Simulation summary

We ran LAK on r2SCAN geometries on an O atom (bonded to 3 Ga and 1 Zn; to 2 Ga and 1 Zn without the defect; 3.66 Å from the defect) at an O vacancy holding two H (charge +2; as one H on metal and a hydroxyl; the missing O was bonded to 2 Ga and 2 Zn; nearest metals Ga at 1.8 Å, Zn at 2.6 Å, Zn at 2.9 Å, Ga at 3.0 Å and Zn at 3.1 Å) in gallium zinc oxide (amorphous, 1 Ga per 1 Zn) (remark: such values missed their lab check; a learned potential made the glass) and found that its ¹⁷O quadrupolar coupling constant C_Q is -3.98 MHz.
We ran HSE06 on r2SCAN geometries on an O atom (bonded to 4 Ga; 2.77 Å from the defect) at an O vacancy holding one H (charge -1; as H on metal; the missing O was bonded to 3 Ga; nearest metals Ga at 1.6 Å, Ga at 1.6 Å, Ga at 2.1 Å, Ga at 3.3 Å and Ga at 3.4 Å) in amorphous-phase Ga2O3 (remark: such values missed their lab check; a learned potential made the glass; metals trap two of the electrons, and in HSE06 such forms are almost never as stable as charge +1) and found that its ¹⁷O quadrupolar coupling constant C_Q is -3.19 MHz.
When an O atom (bonded to 2 In and 1 Ga; 3.47 Å from the defect) at an O vacancy holding one H (charge +1; as H on metal; the missing O was bonded to 3 In; nearest metals In at 2.1 Å, In at 2.2 Å, In at 2.4 Å, In at 3.1 Å and In at 3.2 Å) in a-InGaZnO (In:Ga:Zn = 4:2:3) is calculated with HSE06 on r2SCAN geometries (remark: such values missed their lab check; a learned potential made the glass), the ¹⁷O quadrupolar coupling constant C_Q is 5.20 MHz.
When an O atom (bonded to 1 In and 3 Zn; 3.84 Å from the defect) at interstitial H (charge +1; as a hydroxyl; nearest metals Ga at 2.4 Å, In at 2.6 Å, In at 2.6 Å, Zn at 2.7 Å and Zn at 2.9 Å) in a-InGaZnO (In:Ga:Zn = 1:3:6) is calculated with r2SCAN (remark: such values missed their lab check; a learned potential made the glass), the ¹⁷O quadrupolar coupling constant C_Q is 1.49 MHz and the electric field gradient asymmetry parameter is 0.37.
We ran HSE06 on r2SCAN geometries on an O atom (bonded to 3 In and 1 Ga at 1.89 to 2.28 Å) in a-InGaZnO (In:Ga:Zn = 2:1:2) (defect-free, quenched sample 3) (remark: such values missed their lab check; a learned potential made the glass) and found that its ¹⁷O quadrupolar coupling constant C_Q is 2.20 MHz.
When an O atom (bonded to 2 In and 2 Zn; 3.02 Å from the defect) at an O vacancy (charge 0; the missing O was bonded to 3 In and 1 Zn; nearest metals In at 1.5 Å, Zn at 1.8 Å, In at 2.3 Å, In at 2.9 Å and Zn at 3.3 Å) in amorphous In-Ga-Zn oxide (In:Ga:Zn = 5:1:6) is calculated with HSE06 on r2SCAN geometries (remark: such values missed their lab check; a learned potential made the glass), the ¹⁷O quadrupolar coupling constant C_Q is 3.99 MHz.
We ran HSE06 on r2SCAN geometries on an O atom (neighbours In at 2.14 Å (which has 5 O), In at 2.18 Å (5 O), In at 2.28 Å (6 O), In at 2.33 Å (6 O); 2.43 Å from the defect) at interstitial H (charge -1; as H on metal; nearest metals In at 1.9 Å, In at 1.9 Å, In at 2.1 Å, In at 3.0 Å and In at 3.2 Å) in indium zinc oxide (amorphous, 5 In per 1 Zn) (remark: such values missed their lab check; a learned potential made the glass; usually not the lowest form at this charge) and found that its ¹⁷O quadrupolar coupling constant C_Q is 2.54 MHz and its electric field gradient asymmetry parameter is 0.30.
We ran HSE06 on r2SCAN geometries on an O atom (bonded to 1 In and 3 Zn at 1.92 to 2.31 Å) in a-InGaZnO (In:Ga:Zn = 1:1:2) (defect-free, quenched sample 3) (remark: such values missed their lab check; a learned potential made the glass) and found that its ¹⁷O quadrupolar coupling constant C_Q is -1.17 MHz.
When an O atom (bonded to 1 In, 2 Ga and 1 Zn; 3.43 Å from the defect) at an O vacancy holding two H (charge 0; as two H on metals; the missing O was bonded to 3 Zn; nearest metals Zn at 1.6 Å, Zn at 2.1 Å, Zn at 2.3 Å, Zn at 3.1 Å and In at 3.7 Å) in non-crystalline InGaZnO4 formed by cooling at 270 kelvin per picosecond is calculated with LAK on r2SCAN geometries (remark: such values missed their lab check; a learned potential made the glass), the ¹⁷O quadrupolar coupling constant C_Q is -4.06 MHz.
When an O atom (bonded to 3 In and 1 Zn; 3.46 Å from the defect) at an O vacancy (charge 0; the missing O was bonded to 1 In and 2 Ga; nearest metals In at 1.5 Å, Ga at 1.7 Å, Ga at 2.8 Å, Zn at 3.2 Å and Zn at 3.3 Å) in a-InGaZnO (In:Ga:Zn = 2:1:1) is calculated with r2SCAN (remark: such values missed their lab check; a learned potential made the glass), the ¹⁷O quadrupolar coupling constant C_Q is 1.13 MHz and the electric field gradient asymmetry parameter is 0.38.
We ran r2SCAN on an O atom (bonded to 3 Ga; 2.64 Å from the defect) at an O vacancy (charge +2; the missing O was bonded to 1 In and 2 Ga; nearest metals Ga at 1.8 Å, In at 2.3 Å, Ga at 2.7 Å, Ga at 2.8 Å and In at 3.2 Å) in amorphous In-Ga oxide (In:Ga = 1:1) (remark: such values missed their lab check; a learned potential made the glass; includes a lasting rearrangement of the glass) and found that its ¹⁷O quadrupolar coupling constant C_Q is 5.60 MHz and its electric field gradient asymmetry parameter is 0.58.
When an O atom (bonded to 3 In and 1 Zn; 2.77 Å from the defect) at an O vacancy (charge +2; the missing O was bonded to 3 In and 2 Zn; nearest metals In at 2.5 Å, In at 2.5 Å, Zn at 2.5 Å, In at 2.6 Å and Zn at 2.7 Å) in amorphous In-Zn oxide (In:Zn = 1:5) is calculated with r2SCAN (remark: such values missed their lab check; a learned potential made the glass), the ¹⁷O quadrupolar coupling constant C_Q is 4.60 MHz and the electric field gradient asymmetry parameter is 0.10.
When an O atom (bonded to 2 In, 1 Ga and 1 Zn; 3.46 Å from the defect) at an O vacancy (charge 0; the missing O was bonded to 3 In; nearest metals In at 1.9 Å, In at 1.9 Å, In at 2.0 Å, Ga at 3.5 Å and In at 3.8 Å) in a-InGaZnO (In:Ga:Zn = 3:1:1) is calculated with r2SCAN (remark: such values missed their lab check; a learned potential made the glass), the ¹⁷O quadrupolar coupling constant C_Q is 3.02 MHz and the electric field gradient asymmetry parameter is 0.60.
When an O atom (bonded to 3 In and 1 Zn; to 3 In and 2 Zn without the defect; 2.68 Å from the defect) at an O vacancy holding two H (charge +2; as one H on metal and a hydroxyl; the missing O was bonded to 3 In and 1 Zn; nearest metals Zn at 2.1 Å, In at 2.1 Å, In at 2.2 Å, In at 2.7 Å and Zn at 2.8 Å) in amorphous In-Zn oxide (In:Zn = 1:3) is calculated with LAK on r2SCAN geometries (remark: such values missed their lab check; a learned potential made the glass), the ¹⁷O quadrupolar coupling constant C_Q is 5.24 MHz.
When an O atom (bonded to 4 Zn; 3.06 Å from the defect) at interstitial H (charge +1; as a hydroxyl; nearest metals Zn at 2.4 Å, Zn at 2.6 Å, Zn at 2.6 Å, Zn at 2.6 Å and Zn at 2.7 Å) in amorphous Ga-Zn oxide (Ga:Zn = 1:5) is calculated with r2SCAN (remark: such values missed their lab check; a learned potential made the glass), the ¹⁷O quadrupolar coupling constant C_Q is -1.22 MHz and the electric field gradient asymmetry parameter is 0.53.
We ran LAK on r2SCAN geometries on an O atom (bonded to 3 In and 1 Ga; 2.63 Å from the defect) at interstitial H (charge -1; as a hydroxyl; nearest metals Zn at 2.3 Å, In at 2.5 Å, In at 2.6 Å, In at 2.6 Å and In at 2.8 Å) in a-InGaZnO (In:Ga:Zn = 4:1:1) (remark: such values missed their lab check; a learned potential made the glass; it may ionize in a larger cell; metals trap two of the electrons, and in HSE06 such forms are almost never as stable as charge +1) and found that its ¹⁷O quadrupolar coupling constant C_Q is 2.58 MHz.